orthorhombic Ca2Si(011)/cubic LaAlO3(110) interface / r2SCAN+rVV10 with HSE06 band edges / Ev(Ca2Si) - Ev(LaAlO3) 4.52 eV / Ec(Ca2Si) - Ec(LaAlO3) 0.331 eV
rock-salt MgO(100) on an orthorhombic LiB3O5(100) substrate / r2SCAN+rVV10 / work of interfacial separation 0.667 J/m² / shortest distance across the interface 1.47 Å / interface dipole potential step ΔV -0.852 eV
Al(111)/Al2O3(100) (β-gallia structure) interface / r2SCAN+rVV10 (remark: this method failed a lab check: a work of adhesion's change between two substrates) / work of separation (WoS) 0.350 J/m² / adhesion work (no more than twice the surface energy of the metal) 0.351 J/m² / angle of contact 131 ° [experimental value: Al on Al2O3: work of adhesion 0.95 J/m² (liquid metal, sessile drop)]
cubic SrTiO3(100) on a cubic LaN(100) substrate / r2SCAN+rVV10 / work of interfacial separation 3.33 J/m² / shortest distance across the interface 2.04 Å / interface dipole potential step ΔV 2.25 eV
Si0.21875Ge0.78125/Ge0.9375Sn0.0625 interface, coherently strained to (001)-oriented Ge / HSE06 + SOC / Ec(Ge0.9375Sn0.0625) - Ec(Si0.21875Ge0.78125) -0.00509 eV / Ev(Si0.21875Ge0.78125) - Ev(Ge0.9375Sn0.0625) -0.262 eV / calculated bandgap of Si0.21875Ge0.78125 0.813 eV / calculated bandgap of Ge0.9375Sn0.0625 0.546 eV
ilmenite-type CaSnO3(01-12)/4H SiC(0001)B interface, coincidence cell 2 / r2SCAN+rVV10 with HSE06 band edges / Ev(CaSnO3) - Ev(SiC) -2.67 eV / Ec(CaSnO3) - Ec(SiC) -1.01 eV
mullite-type Bi2Al4O9(001) on a cubic SrTiO3(100) substrate, coincidence cell 2 / r2SCAN+rVV10 / work of interfacial separation 0.983 J/m² / shortest distance across the interface 2.01 Å / interface dipole potential step ΔV -1.05 eV
Fm-3m LiCl(100) on R-3c TeO3(01-12) / r2SCAN+rVV10 / work of interfacial separation 0.450 J/m² / shortest distance across the interface 1.92 Å / interface dipole potential step ΔV -0.786 eV
Fm-3m Ni(110) on Pnma CaH2(001), fit 3 / r2SCAN+rVV10 (remark: this method failed a lab check: work of separation) / work of interfacial separation 2.20 J/m²
hexagonal VB2(10-12) on a c-BN(110) substrate / r2SCAN+rVV10 with HSE06 band edges (remark: this method failed a lab check: a barrier's change between two metals on one substrate) / electron Schottky barrier 3.07 eV / hole Schottky barrier 2.72 eV
BaCdS2 (Pnma, orthorhombic) / derived from HSE06 and from an estimate of the branch point (r2SCAN+rVV10) / shifted branch-point energy relative to the valence band maximum 1.620 eV
rhombohedral Sb2Te3(0001) on a rhombohedral MoS2(0001) substrate / r2SCAN+rVV10 / work of interfacial separation 0.282 J/m² / shortest distance across the interface 3.55 Å / interface dipole potential step ΔV -0.178 eV
tetragonal TiAl(110) on a tetragonal BaSrTi2O6(110) [perovskite (100)] substrate / r2SCAN+rVV10 with HSE06 band edges (remark: this method failed a lab check: a barrier's change between two metals on one substrate) / electron Schottky barrier 0.163 eV / hole Schottky barrier 3.14 eV
LaInO (P4/nmm, tetragonal) / r²SCAN (remark: the crystal is unstable) / energy liberated by reaction with solid Al 2.26 eV per Al atom
P63/mmc Ti2AlN(0001) on P-3m1 CaMg2As2(0001) / r2SCAN+rVV10 / shortest distance across the interface 2.69 Å / interface dipole potential step ΔV 2.52 eV
tetragonal PrOCl(001) on a tetragonal Pb2ZrTiO6(110) [perovskite (100)] substrate / r2SCAN+rVV10 / work of interfacial separation 0.623 J/m² / shortest distance across the interface 2.72 Å / interface dipole potential step ΔV -0.510 eV
Cd4OS3 (Pmn2_1, orthorhombic) / r²SCAN / smallest commensurate supercell area on GaN(0001) with strain ≤ 2% 184 Å² / in-plane strain for the best simple epitaxial match to (0001)-oriented GaN 15.3 %
cubic Ca(111) on a rhombohedral PdCoO2(01-12) substrate / r2SCAN+rVV10 / work of interfacial separation 2.66 J/m² / shortest distance across the interface 2.12 Å / work function difference (Ca minus PdCoO2) -1.84 eV
fcc Pt(110) on a hexagonal AgCoO2(10-10) substrate, coincidence cell 2 / r2SCAN+rVV10 with HSE06 band edges (remark: this method failed a lab check: a barrier's change between two metals on one substrate) / electron Schottky barrier 0.984 eV / hole Schottky barrier 1.81 eV
P63/mmc Zn(0001) on F-43m CdTe(110) / r2SCAN+rVV10 (remark: this method failed a lab check: work of separation) / work of interfacial separation 0.360 J/m²
Y3Zr2N4 (P-3m1) / r2SCAN+rVV10 / maximum local magnetic moment 0.12 μB / μ_0M_s 0.00 T / unsigned degree of spin polarisation at EF 0.00 %
P-4m2 CdZnTe2(001) [zincblende (100)] on P4mm BaTiO3(100) / r2SCAN+rVV10 with HSE06 band edges / Ev(CdZnTe2) - Ev(BaTiO3) 3.04 eV / Ec(CdZnTe2) - Ec(BaTiO3) 1.28 eV
Ni(001)/LiNbO3(11−20) (lithium niobate structure) interface / r2SCAN+rVV10 with HSE06 band edges / electron Schottky barrier 1.27 eV
CdGa2SnAs4 (I-4, tetragonal) / r²SCAN / crystal density 5.49 g/cc / energy relative to competing phases 19 meV/atom / cohesive energy per atom 2.99 eV/atom
Ga3Pt on amorphous Al2O3 / r²SCAN (remark: a learned potential made the glass) / metal work function after separation from the dielectric 4.27 eV / unrelaxed Wad 0.696 J/m²
tetragonal SnO2(100)/cubic SnTe(100) interface / r2SCAN+rVV10 with HSE06 band edges / Ev(SnO2) - Ev(SnTe) -3.83 eV / Ec(SnO2) - Ec(SnTe) -1.23 eV
hexagonal Mg(0001) on a trigonal HfS2(0001) substrate / r2SCAN+rVV10 / shortest distance across the interface 2.54 Å / interface dipole potential step ΔV -1.31 eV
MoSi2-type FeAl2 (I4/mmm, tetragonal), partner: MgO(001), face: (0 0 1) / r²SCAN / Wad on MgO(001) (r2SCAN) 1.70 J/m² / r2SCAN wetting ratio Wa/Wc on MgO(001) substrates 0.53 / interface energy with MgO(001) (r2SCAN) 0.99 J/m²
cubic TiN(100) on an orthorhombic Al4CO4(010) substrate / r2SCAN+rVV10 / shortest distance across the interface 2.00 Å / interface dipole potential step ΔV -1.50 eV
bcc Mo(110) on a monoclinic SrNb2O6(010) substrate / r2SCAN+rVV10 with HSE06 band edges (remark: this method failed a lab check: a barrier's change between two metals on one substrate) / electron Schottky barrier 0.283 eV / hole Schottky barrier 4.23 eV
cubic Si(111) on a cuprite Cu2O(111) substrate / r2SCAN+rVV10 / work of interfacial separation 2.46 J/m² / shortest distance across the interface 1.66 Å / interface dipole potential step ΔV 0.214 eV
tetragonal V8N(110) on a cubic TiN(100) substrate, coincidence cell 2 / r2SCAN+rVV10 / work of interfacial separation 3.96 J/m² / shortest distance across the interface 1.95 Å / work function difference (V8N minus TiN) 0.975 eV